First-principles data

tetragonal CsKCl$_2$F$_2$ in I4mm, No. 107 by r²SCAN → magnetic moment 0.00 μB/atom